Simulation summary

When an In atom (neighbours O at 2.08, 2.12, 2.12, 2.16 and 2.28 Å; nearest metal In at 3.15 Å; 4.24 Å from the defect) at an O vacancy (charge +1; the missing O was bonded to 2 Ga and 1 Zn; nearest metals Ga at 1.8 Å, Ga at 1.8 Å, Zn at 2.2 Å, Ga at 3.2 Å and In at 3.4 Å) in low-density amorphous InGaZnO4 (5.24 g/cm³) is calculated with LAK on r²SCAN geometries (remark: not checked against measurements; a learned potential made the glass; the isotropic part lacks core polarization; this form is never the stable one in HSE06), the isotropic ¹¹⁵In HFCC is 77.0 MHz, the ¹¹⁵In hyperfine coupling tensor principal component (smallest in magnitude) is 73.0 MHz, the principal value of A(¹¹⁵In) with the second-largest magnitude is 73.0 MHz and the largest-magnitude principal value of the ¹¹⁵In hyperfine tensor is 84.0 MHz.